Computed values

NaSbSe2 [R-3m], +1.5% biaxial strain in the (11-20) plane, other dimensions held | PBEsol (remark: without LO-TO splitting) | highest-frequency Γ mode without LO–TO splitting 185 1/cm
GaAl4P2N3 [C2] | PBEsol+D3(BJ) | harmonic mean of the directional hole effective masses 1.623 m0
ordered Cd0.75Hg0.25Te [R3m], +2.25% uniaxial strain along [1-100] | r²SCAN-L | calculated lowest direct bandgap 0.373 eV [expt.: Cd0.75Hg0.25Te (alloy, F-43m): optical gap 1.03 eV (film, electrodeposited, annealed at 300 C, optical absorption)]
RbK2NaBr4 [P2/m], +1.5% biaxial strain in the (001) plane | PBEsol (remark: without LO-TO splitting) | highest-frequency Γ mode without LO–TO splitting 143 1/cm
CsRb3K2As2 [P3m1], at 1 GPa | HSE06 | average volume per atom 39.4 Å3/atom
Ta3WCo2 [Fmm2] | MACE-MPA-0 (machine-learned potential) (remark: without LO-TO splitting) | highest-frequency Γ mode without LO–TO splitting 227 1/cm
orthorhombic NiGe [Pnma] | r²SCAN+SOC | D(E) averaged from about 0.2 eV below to about 0.2 eV above EF 0.298 states/eV per atom
HgB2C8N8 [P-3m1] | rev-vdW-DF2 | calculated band-gap energy 4.61 eV
Na2LiFe3O6 [C2/m] | r2SCAN | magnetic moment 1.25 μB/atom
FeIrSi8 [Cmmm] | HSE12s | average volume per atom 14.8 Å3/atom
pyrite-type SiN2, +0.5% uniaxial strain along [110] | r2SCAN | calculated lowest direct bandgap 6.323 eV
AlB2-type ScB2 [P6/mmm], -1.6% biaxial strain in the (0001) plane | HSE12s | minimum optical phonon frequency ω_min at the Γ point (imaginary modes negative) 440.5 1/cm